Computed values

With DFT (r2SCAN), we obtain for a free-standing 2D crystal of MoReS6W (+2.4% uniaxial strain in its plane, at right angles to a shortest lattice vector) a density of electronic states g(E) within roughly 0.2 eV on either side of the Fermi level of 0.386 states/eV per atom, an elastic strain energy of 5.372 meV/atom and a uniaxial membrane stress (negative in compression) of 2.487 N/m. Calculations on C3NbTaV (space group P3m1) with DFT (r2SCAN) yield a density of electronic states g(E) within roughly 0.2 eV on either side of the Fermi level of 0.396 states/eV per atom. Calculations on RhNiCu (space group P3m1) with DFT (PBE) yield a density of electronic states g(E) within roughly 0.2 eV on either side of the Fermi level of 1.129 states/eV per atom, an average Fermi velocity of 3.084 10⁵ m/s, a spin polarisation of the electronic states near the Fermi level of -36.69 % and a highest spin moment of any atom of 0.714 μ_B. With WC, we obtain for S5TaV (space group Pm) a density of electronic states g(E) within roughly 0.2 eV on either side of the Fermi level of 0.479 states/eV per atom.